DFT results

Formula & Symmetry & Functional & Result & lab value \\
\hline
sodium perrhenate & I4$_1$/a & HSE06 & cell volume per atom 14.5 Å³ per atom & - \\
indium(III) oxide & Pnma & HSE06 & calculated direct gap E$_g$^dir 1.84 eV & In2O3 (bixbyite, Ia-3): band gap 2.9 eV (direct) \\